First-principles data

At the rev-vdW-DF2 on r²SCAN+rVV10 geometries level, the reaction Si-N + NH3 → Si-NH2 + H-N of one molecule with one Si-N bond in amorphous SiN:H containing 20 at.% hydrogen (modeled as Si44N62H26) (bond selected as typical, Si–N distance 1.72 Å, first shell of 4 N for the attacked Si and 3 Si for the leaving N, Si–N–Si angles involving the bond 123°, 147°) (remark: not checked against measurements; the glass is a bond-switching model) shows a pre-reaction complex (PRC) formation energy from the free gas molecule and the empty glass host of -0.10 eV.
According to rev-vdW-DF2 on r²SCAN+rVV10 geometries, the reaction Si-O + H2O → Si-OH + H-O of one molecule with one Si-O bond in non-crystalline ZrSiO4 (one typical bond, r(Si–O) = 1.64 Å, CN(attacked Si) = 4 O, CN(leaving O) = 1 Si + 2 Zr, θ at O = 113°, 132° relative to the bond) (remark: not checked against measurements; a learned potential made the glass; other bonds change too; the search is unsure in glasses with a metal) has a pre-reaction complex (PRC) formation energy from the free gas molecule and the empty glass host of -0.76 eV.
According to PBE0-D3(BJ) on r²SCAN+rVV10 geometries, the reaction P-O + H2 → P-H + H-O of one molecule with one P-O bond in phosphosilicate glass with one P to eight Si (modelled as Si32P4O74) (at one 1.58 Å bond picked for a low product, with the attacked P bonded to 4 O, and the leaving O to 1 P and 1 Si at an angle of 147° to the bond) (remark: not checked against measurements; the glass is a bond-switching model) has a pre-reaction complex (PRC) formation energy from the free gas molecule and the empty glass host of -0.06 eV.
According to r²SCAN on r²SCAN+rVV10 geometries, the reaction Si-C + H2 → Si-H + H-C of one molecule with one Si-C bond in organosilicate glass (SiCOH) with CH2 as a quarter of its bridges (modelled as Si32C16O48H32) (at one 1.87 Å bond picked as typical, with the attacked Si bonded to 1 O and 3 C, and the leaving C to 2 H and 2 Si at angles of 109°, 110° and 116° to the bond) (remark: not checked against measurements; the glass is a bond-switching model) has a pre-reaction complex (PRC) formation energy from the free gas molecule and the empty glass host of 0.00 eV.
At the r²SCAN on r²SCAN+rVV10 geometries level, the reaction Si-N + NH3 → Si-NH2 + H-N of one molecule with one Si-N bond in amorphous SiOCN with 11% H (modelled as Si40O40N18C10H14) (at one 1.77 Å bond picked as typical, with the attacked Si bonded to 1 O, 2 N and 1 C, and the leaving N to 3 Si at angles of 107° and 122° to the bond) (remark: not checked against measurements; the glass is a bond-switching model; other bonds change too) shows a pre-reaction complex (PRC) formation energy from the free gas molecule and the empty glass host of 1.84 eV.
According to r²SCAN+rVV10, the reaction Hf-O + H2 → Hf-H + H-O of one molecule with one Hf-O bond in non-crystalline HfO2 (one bond selected for low ETS, r = 1.92 Å, CN(attacked Hf) = 7 O, CN(leaving O) = 2 Hf, θ(Hf–O–Hf) = 113°) (remark: not checked against measurements; a learned potential made the glass; the search is unsure in glasses with a metal) has a pre-reaction complex (PRC) formation energy from the free gas molecule and the empty glass host of -0.05 eV.
According to PBE0-D3(BJ) on r²SCAN+rVV10 geometries, the reaction Si-N + HF → Si-F + H-N of one molecule with one Si-N bond in a-SiCN:H with 39 at.% H (modeled as Si36N22C28H54) (single typical site: bond length 1.72 Å, Si under attack with 3 N and 1 C neighbors, departing N with 1 H and 2 Si neighbors at 118° and 128° to the bond) (remark: not checked against measurements; the glass is a bond-switching model) has a pre-reaction complex (PRC) formation energy from the free gas molecule and the empty glass host of -0.30 eV.
According to r²SCAN on r²SCAN+rVV10 geometries, the reaction Si-OH + H2O → Si-OH + H2O of one molecule with one Si-OH bond in amorphous SiO2 with one OH group to six Si (modelled as Si36O75H6) (at one 1.61 Å bond picked for a low transition state, with the attacked Si bonded to 4 O, and the leaving O to 1 H and 1 Si at an angle of 120° to the bond) (remark: not checked against measurements; the glass is a bond-switching model) has a pre-reaction complex (PRC) formation energy from the free gas molecule and the empty glass host of -0.66 eV.
According to PBE0-D3(BJ) on r²SCAN+rVV10 geometries, the reaction Si-CH3 + H2O → Si-OH + CH4 of one molecule with one Si-CH3 bond in hydrogenated amorphous silicon carbide (SiC:H) with 42% H (modelled as Si40C44H60) (at one 1.85 Å bond picked for a low transition state, with the attacked Si bonded to 4 C, and the leaving C to 3 H and 1 Si at angles of 105°, 111° and 116° to the bond) (remark: not checked against measurements; the glass is a bond-switching model) has a pre-reaction complex (PRC) formation energy from the free gas molecule and the empty glass host of -0.45 eV.
At the r²SCAN+rVV10 level, the reaction Si-O + HF → Si-F + H-O of one molecule with one Si-O bond in non-crystalline Al2SiO5 (a single typical 1.63 Å bond between the attacked Si (bound to 4 O) and the leaving O (bound to 2 Si, bond angle 170°)) (remark: not checked against measurements; a learned potential made the glass; other bonds change too; the search is unsure in glasses with a metal) shows a pre-reaction complex (PRC) formation energy from the free gas molecule and the empty glass host of -0.48 eV.
At the rev-vdW-DF2 on r²SCAN+rVV10 geometries level, the reaction B-N + H2 → B-H + H-N of one molecule with one B-N bond in sp²-bonded amorphous BN (breaking one 1.48 Å bond, chosen for its low saddle-point energy, between an attacked B with 3 N ligands and a leaving N linking 3 B at 102° and 143° to the bond) (remark: not checked against measurements; the glass is a bond-switching model) shows a pre-reaction complex (PRC) formation energy from the free gas molecule and the empty glass host of -0.19 eV.
According to r²SCAN+rVV10, the reaction Si-O + H2 → Si-H + H-O of one molecule with one Si-O bond in methylated silica glass (SiCOH) with three Si atoms for every two methyl groups (simulation cell Si27C18O45H54) (attack at the Si of one SiO3C1 unit, 1.64 Å bond taken as typical, leaving O shared by 2 Si with a bridging angle of 134°) (remark: not checked against measurements; the glass is a bond-switching model) has a pre-reaction complex (PRC) formation energy from the free gas molecule and the empty glass host of -0.09 eV.
At the r²SCAN+rVV10 level, the reaction Si-O + H2O → Si-OH + H-O of one molecule with one Si-O bond in amorphous Si2N2O (at one 1.64 Å bond picked as typical, with the attacked Si bonded to 1 O and 3 N, and the leaving O to 2 Si at an angle of 128° to the bond) (remark: not checked against measurements; a learned potential made the glass) shows a pre-reaction complex (PRC) formation energy from the free gas molecule and the empty glass host of -0.21 eV.
According to r²SCAN+rVV10, the reaction Si-Si + HF → Si-F + H-Si of one molecule with one Si-Si bond in amorphous Si44O66 (SiOₓ, x = 1.5) (at one representative 2.33 Å bond, attacked Si coordinated to 1 O and 3 Si, leaving Si coordinated to 3 O and 1 Si at 105°, 110° and 115° to that bond) (remark: not checked against measurements; the glass is a bond-switching model) has a pre-reaction complex (PRC) formation energy from the free gas molecule and the empty glass host of -0.03 eV.
According to PBE0-D3(BJ) on r²SCAN+rVV10 geometries, the reaction Si-CH3 + NH3 → Si-NH2 + CH4 of one molecule with one Si-CH3 bond in OSG network (SiCOH) of composition Si22C22O33H66 with as many CH3 groups as silicon atoms (one site picked for a low-lying product, d(Si–C) = 1.84 Å, attacked Si bound to 3 O + 1 C, leaving C to 3 H + 1 Si, ∠Si–C–X = 110°, 112°, 112°) (remark: not checked against measurements; the glass is a bond-switching model) has a pre-reaction complex (PRC) formation energy from the free gas molecule and the empty glass host of -0.28 eV.
At the PBE0-D3(BJ) on r²SCAN+rVV10 geometries level, the reaction Zr-O + H2O → Zr-OH + H-O of one molecule with one Zr-O bond in non-crystalline ZrO2 (one bond selected for low ETS, r = 2.01 Å, CN(attacked Zr) = 7 O, CN(leaving O) = 2 Zr, θ(Zr–O–Zr) = 150°) (remark: not checked against measurements; a learned potential made the glass; other bonds change too; the search is unsure in glasses with a metal) shows a pre-reaction complex (PRC) formation energy from the free gas molecule and the empty glass host of -0.35 eV.
At the r²SCAN on r²SCAN+rVV10 geometries level, the reaction Si-O + H2O → Si-OH + H-O of one molecule with one Si-O bond in non-crystalline Zn2SiO4 (one typical bond, r(Si–O) = 1.62 Å, CN(attacked Si) = 4 O, CN(leaving O) = 1 Si + 2 Zn, θ at O = 120°, 141° relative to the bond) (remark: not checked against measurements; a learned potential made the glass; other bonds change too; the search is unsure in glasses with a metal) shows a pre-reaction complex (PRC) formation energy from the free gas molecule and the empty glass host of 0.38 eV.
According to PBE0-D3(BJ) on r²SCAN+rVV10 geometries, the reaction Si-O + H2S → Si-SH + H-O of one molecule with one Si-O bond in non-crystalline SiO2 (a single typical 1.62 Å bond between the attacked Si (bound to 4 O) and the leaving O (bound to 2 Si, bond angle 142°)) (remark: not checked against measurements; a learned potential made the glass) has a pre-reaction complex (PRC) formation energy from the free gas molecule and the empty glass host of -0.36 eV.
At the PBE0-D3(BJ) on r²SCAN+rVV10 geometries level, the reaction P=O + NH3 → P(NH2)-OH of one molecule with one P=O bond in borophosphosilicate glass with three B and two P to 14 Si (modelled as Si28B6P4O75) (at one 1.45 Å bond picked for a low transition state, with the attacked P bonded to O at 1.45, O at 1.56, O at 1.57 and O at 1.58 Å, and the double bond's O to P at 1.45 Å, the 2nd of 2 such) (remark: not checked against measurements; the glass is a bond-switching model) shows a pre-reaction complex (PRC) formation energy from the free gas molecule and the empty glass host of -0.41 eV.
According to r²SCAN+rVV10, the reaction Si-Si + HF → Si-F + H-Si of one molecule with one Si-Si bond in hydrogenated amorphous silicon, with 10% H (modelled as H12Si108) (at one 2.43 Å bond picked for a low product, with the attacked Si bonded to 4 Si, and the leaving Si to 4 Si at angles of 62°, 91° and 119° to the bond) (remark: not checked against measurements; a learned potential made the glass; some cells of the glass have a lower form) has a pre-reaction complex (PRC) formation energy from the free gas molecule and the empty glass host of -0.07 eV.
According to rev-vdW-DF2 on r²SCAN+rVV10 geometries, the reaction C=C + H2O → C(OH)-CH of one molecule with one C=C bond in hydrogenated a-C containing 36 atom % H (C96H54 supercell) (at one 1.34 Å bond picked for a low transition state, with the attacked C bonded to 3 C, and the double bond's other C to 1 H and 2 C at angles of 116° and 128° to the bond) (remark: not checked against measurements; the glass is a bond-switching model) has a pre-reaction complex (PRC) formation energy from the free gas molecule and the empty glass host of -0.28 eV.
According to PBE0-D3(BJ) on r²SCAN+rVV10 geometries, the reaction La-O + NH3 → La-NH2 + H-O of one molecule with one La-O bond in non-crystalline LaAlO3 (for one 2.79 Å bond chosen for a low-energy transition state, attacked La bonded to 6 O, leaving O bonded to 4 La at 87°, 127° and 130° to that bond) (remark: not checked against measurements; a learned potential made the glass; other bonds change too; the search is unsure in glasses with a metal) has a pre-reaction complex (PRC) formation energy from the free gas molecule and the empty glass host of -1.00 eV.
At the PBE0-D3(BJ) on r²SCAN+rVV10 geometries level, the reaction Al-O + H2O → Al-OH + H-O of one molecule with one Al-O bond in non-crystalline HfAl2O5 (one typical bond, r(Al–O) = 1.75 Å, CN(attacked Al) = 4 O, CN(leaving O) = 1 Al + 2 Hf, θ at O = 96°, 126° relative to the bond) (remark: not checked against measurements; a learned potential made the glass; other bonds change too; the search is unsure in glasses with a metal; includes a lasting rearrangement of the glass) shows a pre-reaction complex (PRC) formation energy from the free gas molecule and the empty glass host of 0.66 eV.
At the r²SCAN on r²SCAN+rVV10 geometries level, the reaction Zn-O + H2O → Zn-OH + H-O of one molecule with one Zn-O bond in non-crystalline InGaZnO4 (site: one bond selected for low TS energy, length: 2.05 Å, attacked Zn neighbours: 4 O, leaving O neighbours: 2 Ga + 2 Zn, angles to the bond at O: 99°, 113°, 126°) (remark: not checked against measurements; a learned potential made the glass; other bonds change too; the search is unsure in glasses with a metal) shows a pre-reaction complex (PRC) formation energy from the free gas molecule and the empty glass host of -0.93 eV.
At the r²SCAN+rVV10 level, the reaction Al-N + H2O → Al-OH + H-N of one molecule with one Al-N bond in amorphous AlN (at one 2.04 Å bond picked for a low transition state, with the attacked Al bonded to 4 N, and the leaving N to 4 Al at angles of 87°, 114° and 116° to the bond) (remark: not checked against measurements; a learned potential made the glass; the search is unsure in glasses with a metal) shows a pre-reaction complex (PRC) formation energy from the free gas molecule and the empty glass host of 0.04 eV.
At the PBE0-D3(BJ) on r²SCAN+rVV10 geometries level, the reaction Si-N + HF → Si-F + H-N of one molecule with one Si-N bond in silicon-rich hydrogenated amorphous silicon nitride (SiN:H) with 13% H (modelled as Si52N56H16) (at one 1.71 Å bond picked as typical, with the attacked Si bonded to 1 H and 3 N, and the leaving N to 3 Si at angles of 115° and 118° to the bond) (remark: not checked against measurements; the glass is a bond-switching model) shows a pre-reaction complex (PRC) formation energy from the free gas molecule and the empty glass host of 0.02 eV.
At the r²SCAN+rVV10 level, the reaction B-C + NH3 → B-NH2 + H-C of one molecule with one B-C bond in SiBCN glass (H atomic fraction 8%, model stoichiometry Si28B24N54C8H10) (at one 1.64 Å bond picked for a low transition state and for a low product, with the attacked B bonded to 1 N and 2 C, and the leaving C to 2 B and 2 Si at angles of 91°, 117° and 121° to the bond) (remark: not checked against measurements; the glass is a bond-switching model; this glass's gap and easiest reactions may be those of defects) shows a pre-reaction complex (PRC) formation energy from the free gas molecule and the empty glass host of -1.33 eV.
According to r²SCAN+rVV10, the reaction Si-H + H2O → Si-OH + H2 of one molecule with one Si-H bond in a-SiCN:H with 21 at.% H (modeled as Si46N32C26H28) (single typical site, bond length 1.49 Å, target Si coordination: 1 H, 1 N, 2 C, leaving H coordination: 1 Si) (remark: not checked against measurements; the glass is a bond-switching model; other bonds change too; this glass's gap and easiest reactions may be those of defects) has a pre-reaction complex (PRC) formation energy from the free gas molecule and the empty glass host of -0.38 eV.
According to r²SCAN+rVV10, the reaction B-O + NH3 → B-NH2 + H-O of one molecule with one B-O bond in borosilicate glass with four B to 15 Si (modelled as Si30B8O72) (at one 1.36 Å bond picked as typical, with the attacked B bonded to 3 O, and the leaving O to 1 B and 1 Si at an angle of 145° to the bond) (remark: not checked against measurements; the glass is a bond-switching model; other bonds change too) has a pre-reaction complex (PRC) formation energy from the free gas molecule and the empty glass host of -1.03 eV.
At the r²SCAN on r²SCAN+rVV10 geometries level, the reaction Si-CH3 + HF → Si-F + CH4 of one molecule with one Si-CH3 bond in Si30C10O55H30 model of organosilicate glass (SiCOH) with a methyl-to-silicon ratio of 1:3 (one site picked for a low-lying product, d(Si–C) = 1.83 Å, attacked Si bound to 3 O + 1 C, leaving C to 3 H + 1 Si, ∠Si–C–X = 110°, 111°, 112°) (remark: not checked against measurements; the glass is a bond-switching model) shows a pre-reaction complex (PRC) formation energy from the free gas molecule and the empty glass host of 0.00 eV.
At the r²SCAN on r²SCAN+rVV10 geometries level, the reaction Al-O + H2 → Al-H + H-O of one molecule with one Al-O bond in non-crystalline Al2O3 (one site selected for a low-lying transition state and product, d(Al–O) = 1.83 Å, ∠Al–O–Al = 118° and 148° involving this bond, attacked Al with 5 O neighbors, leaving O with 3 Al) (remark: not checked against measurements; a learned potential made the glass; other bonds change too; the search is unsure in glasses with a metal; includes a lasting rearrangement of the glass) shows a pre-reaction complex (PRC) formation energy from the free gas molecule and the empty glass host of 0.37 eV.
At the PBE0-D3(BJ) on r²SCAN+rVV10 geometries level, the reaction Si-O + NH3 → Si-NH2 + H-O of one molecule with one Si-O bond in fluorine-doped silicate glass (SiOF) with 7 at% F (Si36F8O68 supercell) (a single typical 1.62 Å bond between the attacked Si (bound to 4 O) and the leaving O (bound to 2 Si, bond angle 150°)) (remark: not checked against measurements; the glass is a bond-switching model) shows a pre-reaction complex (PRC) formation energy from the free gas molecule and the empty glass host of -0.33 eV.